Crystal & Space group & Functional & Unscreened Drude plasma frequency ħω_p [eV] & Lowest plasmon energy ħω_pl [eV] & −ε$_1$/ε$_2$ at 633 nm & Solar absorptance of an opaque sample [%] & Visible transmittance T$_{vis}$ at a film thickness of 10 nm [%] & ⟨ε$_2$^inter⟩ (800–2500 nm) \\
\hline
HoIr$_2$ & Fd$\bar{3}$m & DFT (r2SCAN) & 2.65 & 12.95 & 0.17 & 34 & 13 & 62 \\